Simulation summary

baddeleyite (ZrO2), interstitial N, N↑ − N↓ equivalent to 0 μB at q = +5 and 1 μB at q = +4, higher-lying local minimum at q = +5
functional: hybrid DFT (HSE06)
remark: a lower electronic state was found; one charge is never the lowest (negative U); an unsure charge correction; other motions may carry the capture; such barriers missed their lab check, and real ones can be far lower
ΔEb for e⁻ capture (Marcus), initial charge state +5: 1.66 eV

MoC in #187, Ta diffusion by exchange with a vacancy, replacing molybdenum, with a molybdenum-site vacancy as its partner
functional: PBEsol on r2SCAN geometries
remark: the same calculation in r2SCAN missed its lab check
activation energy of diffusion at a fixed vacancy concentration: 2.99 eV

In-Ga-Zn oxide (amorphous, 10:1:1 metal atomic ratio), O atom (of a hydroxyl; neighbours Ga at 1.86 Å (which has 5 O), In at 2.24 Å (6 O); H at 0.996 Å; 1.0 Å from the defect) at interstitial H (charge +1; as a hydroxyl; nearest metals Ga at 2.4 Å, In at 2.6 Å, In at 2.8 Å, In at 2.9 Å and Zn at 3.2 Å)
functional: DFT (r2SCAN)
remark: not checked against measurements; a learned potential made the glass; includes a lasting rearrangement of the glass; without the cell's charged background, about 0.2 eV higher per unit of positive charge; with the core hole its sign may differ
O 1s binding energy shift without final-state effects, relative to the O average in the defect-free film: 0.65 eV
ΔEB(O 1s, initial state) with respect to the same site in the defect-free cell: 1.08 eV

MoF5 + SiHCl3 → Mo(SiCl3)F4 + HF (silylation, gas phase)
functional: PW6B95-D3(BJ)//ωB97X-D3(BJ) (ωB97X-V for some structures)
remark: not checked against measurements
ΔH‡(298 K) relative to separated reactants on the doublet surface: 141.3 kJ mol⁻¹

product complex of the gas-phase protonolysis Ti(N(CH3)2)4 + HI → Ti(N(CH3)2)3I + HN(CH3)2, spin multiplicity 1
functional: ωB97X-D3(BJ)
entropy change from the isolated reactants at 298 K and 1 bar: -166.9 J/(mol K)
Hirshfeld charge of the first reactant fragment: 0.14 e

diffusion of the Co vacancy along the coincidence interface of B20 CoSi(001) with two sheets of graphene, coincidence lattice of 4:15 surface meshes, azimuthal rotation 15°, graphene strained by 0.8% and -3%
functional: rev-vdW-DF2
remark: the same calculation in r2SCAN missed its lab check; an idealized interface; not relaxed in its magnetic state; the saddle's electronic state is unsure; the interface was relaxed in a higher electronic state
minimum migration barrier over directions, relative to the bulk value: -1.31 eV
migration barrier in the easiest direction minus the bulk's, plus the segregation energy: -1.85 eV

non-crystalline La2Hf2O7, reaction Hf-O + NH3 → Hf-NH2 + H-O of one molecule with one Hf-O bond, site: 2.02 Å Hf–O bond (typical), attacked Hf CN 6 (O), leaving O with 2 Hf and 1 La neighbours at 104° and 138° to the bond, molecule present, not yet reacted
functional: r2SCAN+rVV10
remark: a learned potential made the glass; other bonds change too
distance between the attacked Hf and the leaving O: 2.03 angstrom
interatomic distance from the attacked Hf center to the N of the reacting molecule: 3.20 angstrom
interatomic distance between the reacting molecule's N and the migrating H: 1.02 angstrom
separation between the departing oxygen and the hydrogen being transferred: 2.16 angstrom

pristine AlN(10-10), Cl atom (bonded to 2 Al of the surface) of reacted TaCl5 (split into Cl4Ta (on Al and N) and Cl (on Al)), surface coverage 1.08 nm⁻²
functional: PBEsol ΔSCF on r2SCAN+rVV10 geometries
remark: not checked against measurements; other products may be lower
ΔBE Cl 2p3/2 vs. gaseous TaCl5 reference averaged over 5 Cl atoms bonded to Ta: -2.34 eV

single gallium adatom supported on monolayer ZrS2 in the 1T phase
functional: rev-vdW-DF2
remark: the same calculation in r2SCAN+rVV10 missed its lab check on barriers
minimum activation energy for surface diffusion by hopping: 0.129 eV

free-standing β-Ga2O3 (010) slab (C2/m phase) with 10 cation layers, planes indexed in a 12.2 Å × 3.0 Å × 5.8 Å cell, 3 O → 2 N exchanges at a coverage of 2 per 69 Å² cell on each face
functional: r2SCAN+rVV10
remark: not checked against measurements; it may have no barrier to the lower form; only metastable
longitudinal surface stress along the 5.81 Å edge of the surface cell (negative if compressive): -0.31 N/m
surface stress perpendicular to the 5.81 Å cell edge (tensile positive): 1.02 N/m
abs. shear surface stress (along the 5.81 Å cell axis): 0.88 N/m

interstitial H near the interface of amorphous SiO2 on monolayer MoS2, 0.4 Å into the monolayer MoS2 from interface 1, bonded to 1 O at charge +1, bonded to 1 H at charge -1
functional: r2SCAN+rVV10
remark: one site in one model; a metastable level in HSE06; includes a wider rearrangement of the stack; its depth differs with its charge; the same calculation in HSE06 missed its lab check
E(+1/0) − Ev, 1L-MoS2: 1.57 eV

RhO(cod)* → RhO* + cod* on the Rh(100) surface, cod: 1,5-cyclooctadiene
functional: optB88-vdW//rev-vdW-DF2
remark: this method puts whole depositions too far uphill
ΔEr (each adsorbed species calculated separately): 0.49 eV

fluorinated monoclinic HfO2(-111), with 18.3 F per nm², C atom (bonded to O and Co; C-O 1.14 Å, C-Co 1.73 Å) of intact adsorbed CoCp(CO)2, coverage 0.76 per nm²
functional: r2SCAN on r2SCAN+rVV10 geometries
remark: the surface is metastable, as it has a lower form; a bond of the surface opens
ground-state Bader charge of C: 1.01 e
net Bader charge of the core-ionized carbon atom, core-hole charge included: 0.45 e
ΔN_Bader of the adsorbate (core-hole state minus ground state, overestimates charge transfer): 0.07

3-atom Sn nanocluster on β-Si3N4(10-10) whose surface holds 4.5 NH2 and 4.5 NH per nm², putative global minimum, unreacted with the surface
functional: rev-vdW-DF2
remark: the same calculation in r2SCAN+rVV10 missed its lab check; may include a change of the surface itself
energy released per atom when isolated adatoms aggregate into the cluster (positive if exothermic): 0.92 eV
ΔE for detaching one adatom to infinite separation on the surface: 1.23 eV

gas-phase insertion Pt(MeCp)(CH3)3 + GeH2 → Pt(GeH2CH3)(MeCp)(CH3)2
functional: transition-state theory with Eckart tunneling on r2SCAN-D4//ωB97X-D3(BJ)
remark: the same calculation in ωB97M-V missed its lab check on rates; part of the path wasn't followed, so the barrier may be higher; overstated, as the saddle lies below the reactants; may be far slower at low pressure
log10 of the bimolecular rate constant in cm³/(molecule·s) at 100 °C (high-pressure limit): -9.6
log10 of the bimolecular rate constant in cm³/(molecule·s) at 200 °C (high-pressure limit): -9.8
log10 of the bimolecular rate constant in cm³/(molecule·s) at 300 °C (high-pressure limit): -10.3
log10 of the bimolecular rate constant in cm³/(molecule·s) at 400 °C (high-pressure limit): -10.7

wurtzite GaN in P63mc, Fe on Ga's site next to interstitial N, net spin 4 μB at charge 0 and 3 μB at charge -1
functional: HSE06 + one-dimensional multiphonon theory
remark: such values missed their lab check badly, and real capture can be far faster
electron-capture cross section of the 0 charge state at 300 K, direct multiphonon process: 2e-16 cm²
electron-capture cross section of the 0 charge state at 150 K, direct multiphonon process: 2.7e-16 cm²
electron-capture cross section of the 0 charge state at 450 K, direct multiphonon process: 1.6e-16 cm²
direct multiphonon electron capture coefficient at 300 K for the defect in charge state 0: 5.2e-09 cm³/s
activation energy of the electron capture cross-section near 300 K, charge state 0: -0.01 eV

HO2⁻ oxidation of the silicon–hydrogen bond of SiH2(OH)-H in aqueous medium, stepwise oxidation mechanism, 3 additional explicit waters, etchant concentration 1 mol/L
functional: LC-ωPBE-D3(BJ)/SMD//B3LYP-D4
remark: this method missed its lab check
free energy of activation ΔG_act (25 °C, max. rise from reactants or any prior minimum): 82.8 kJ mol⁻¹
common logarithm of the transition-state theory (TST) rate per bond per second in 1 molar etchant at 25 °C: -1.7

In-Ga-Zn oxide (amorphous, 2:3:1 metal atomic ratio), In atom (neighbours O at 2.07, 2.09 and 2.12 Å; nearest metal Ga at 3.09 Å; 2.63 Å from the defect) with the most spin in its sphere at an O vacancy holding one H (charge 0; as H on metal; the missing O was bonded to 1 In and 2 Ga; nearest metals Ga at 1.8 Å, Ga at 2.0 Å, In at 2.5 Å, In at 2.6 Å and Ga at 3.5 Å)
functional: LAK on r2SCAN geometries
remark: not checked against measurements; a learned potential made the glass; it may ionize in a larger cell; the isotropic part lacks core polarization; this form is never the stable one in HSE06
¹¹⁵In hyperfine tensor average (Axx + Ayy + Azz)/3: 5535 MHz
¹¹⁵In hyperfine coupling tensor principal component (smallest in magnitude): 5469 MHz
principal value of A(¹¹⁵In) with the second-largest magnitude: 5470 MHz
¹¹⁵In hyperfine coupling tensor principal component (largest in magnitude): 5665 MHz

In-Ga-Zn oxide (amorphous, 1:4:1 metal atomic ratio), Ga atom (bonded to 4 O at 1.81 to 1.89 Å) (the lower in coupling of 2 such), quenched structure 8, no defects
functional: r2SCAN with semicore states
remark: such values missed their lab check; a learned potential made the glass
C_Q (e²qQ/h) of ⁷¹Ga: -24.4 MHz

amorphous Si4O5N2, reaction Si-N + HBr → Si-Br + H-N of one molecule with one Si-N bond, at one 1.75 Å bond picked for a low product, with the attacked Si bonded to 2 O and 2 N, and the leaving N to 3 Si at angles of 88° and 137° to the bond
functional: r2SCAN+rVV10
remark: barely checked against measurements; a learned potential made the glass; probably about 0.2 eV too low, to judge by coupled cluster on molecules
barrier height ΔE‡ relative to the infinitely separated molecule and glass: 0.57 eV
activation energy relative to the molecule's lowest-energy state next to the bond: 0.85 eV

alpha-Al2O3 in R-3c, Si on Al's site next to interstitial H, net spin 1 μB at charge -1 and 0 μB at charge -2, in a metastable form at charge -1
functional: DD-r2SCAN
remark: it has rearranged away from the named sites; such barriers missed their lab check, and real ones can be far lower
classical electron-capture energy barrier from the crossing of the configuration-coordinate curves, initial charge -1: 0.00 eV
ΔEb for e⁻ capture (Marcus), initial charge state -1: 0.00 eV

interstitial H atom beneath the Mo(100) surface, 1.3 H nm⁻², minimum-energy site for 2.15 Å ≤ depth ≤ 4.3 Å
functional: BEEF-vdW on rescaled rev-vdW-DF2 geometries
remark: the same calculation in rev-vdW-DF2 missed its lab check on pure metals
energy referenced to hydrogen adsorbed on the surface: 1.24 eV

Si(110), with one H on each top Si atom, ordered monolayer of the alkene C20H40 (Si-H* + R-CH=CH2 → Si-CH2CH2R*, R = octadecyl), 3.19 molecules per nm², 2 per cell
functional: rev-vdW-DF2
remark: this kind of calculation missed its lab check
SAM thickness (uncoated surface's top atom to molecules' top atom, H atoms excluded): 16.1 angstrom

ZnO, Ag–vacancy defect pair (Ag_Zn–V_Zn), charge 0, spin 1/2, about Cs symmetry, nucleus: Zn with 4 O at 1.94 to 2.01 Å, 2.01 Å from the atom with the most spin, mean of 2 alike
functional: PBEsol on HSE06 geometries
remark: not a gapped ground state in this method
quadrupole coupling constant of ⁶⁷Zn: 13.9 MHz
local spin population from Voronoi analysis: 0.010 electrons

Q³ α-cristobalite SiO2(101) surface (4.9 SiOH nm⁻²), band of the bend of OH bonded to Hf and Si (the lower in wavenumber of 2 such; one mode per cell) at the reacting site before the step Hf-O-H* + GaMe3 → Hf-O-GaMe2* + CH4 (earlier: HfCl4 binds at O-H and loses Cl as HCl, then H2O replaces the grafted group's Cl with OH, releasing HCl (three times)), slab model with a cell area of 1.6 nm²
functional: DFT (PBEsol)
remark: not checked against measurements; less sure, as it couples to atoms that were held; rough, from few k-points
absolute IR intensity A per cell (E ∥ surface, both directions summed): 110 km/mol

H/GaN(000-1), neutral S atom on N's site, H coverage of 3/4 monolayer, surface supercell of 1.05 nm²
functional: r2SCAN+rVV10
remark: the polar slab has an unscreened field
bond length averaged over all bonds from a third-atomic-layer S atom to the host lattice: 2.30 angstrom

a Ge dangling bond (backed by two Si and one Ge) with added Cl near the interface of SiO2 on relaxed Si0.25Ge0.75(001), 1.4 Å into the Si0.25Ge0.75 from interface 1
functional: DFT (r2SCAN)
remark: one site in one model; shallow levels aren't counted; a lower structure may be missing
defect charge q stable over the whole Si0.25Ge0.75 bandgap: 0.00 e

bare TiSi2 (001) substrate (C54 phase), surface Si atom (bonded to H, Si and 4 Ti, and to Al of the adsorbate; 0.1 Å above the adsorbate-free surface's top heavy atom) beside reacted AlHMe2 (split into C2H6Al (on Si and Ti) and H (on Si and Ti)), surface coverage 0.64 nm⁻²
functional: r2SCAN ΔSCF on r2SCAN+rVV10 geometries
remark: its lab check passed, but had no case like this; the thin slab distorts; the surface is metastable, as it has a lower form; other products may be lower
Si 2p3/2 core-level binding energy (CLBE, Fermi-level reference, aligned to one measured peak): 99.24 eV
EB(Si 2p3/2) − EB(substrate Si 2p3/2): 0.26 eV
initial-state contribution to the Si 2p3/2 core-level shift relative to the substrate peak: 0.21 eV
final-state relaxation term in BE(Si 2p3/2) − BE(substrate Si 2p3/2): 0.05 eV

MgAl2O4 spinel in Fd-3m, S on O's site
functional: DD-RSH-CAM
dNN(S–O) at q = +4: 1.62 angstrom
Δr(S) from the lattice site, q = +4: 1.70 angstrom
dNN(S–O) at q = +2: 1.72 angstrom
Δr(S) from the lattice site, q = +2: 0.64 angstrom
dNN(S–Al) at q = 0: 2.23 angstrom
Δr(S) from the lattice site, q = 0: 0.36 angstrom

YAG (Y3Al5O12), substitutional Pd on the Y site
functional: G0W0 from r2SCAN + r2SCAN relaxation energies
remark: less sure for a partly filled d or f shell; the carriers may be the host's own; a charge may not be stable; the host's gap may be too narrow; a doubtful quasiparticle; not converged with the cell's size; not checked against measurements
(2+/+) level relative to the valence band maximum: 0.67 eV

4H-SiC, Ga–S defect pair (Ga_Si–S_C), 4H polytype, charge 0, spin 1/2, on the hexagonal site of C and the hexagonal site of Si, about C1 symmetry, nucleus: Si with 3 C at 1.83 to 1.84 Å and 1 S at 2.19 Å, with the most spin
functional: DD-PBE0 on HSE06 geometries
remark: may not be the lowest state of this charge; the cell is far too small for this state; sensitive to the k-mesh
local spin population from Voronoi analysis: 0.109 electrons

Ni3Al in #221, interstitial He, He at its preferred site, with 6 Ni in its coordination shell
functional: DFT (r2SCAN)
remark: run without spin, though r2SCAN would give the crystal moments; rough, from a coarse k-mesh
Ω_rel: 7.4 Å3